Calculated properties

- P in a void of the film (site 3, with 4 Ti and 4 Si as neighbours) at a contact of amorphous Ti0.50Si0.50 on Si, sample 17: r2SCAN volume increase due to the dopant 11.6 Å3, residual energy after dopant removal 0.00021 eV, absolute residual ΔV after dopant removal 0.069 Å3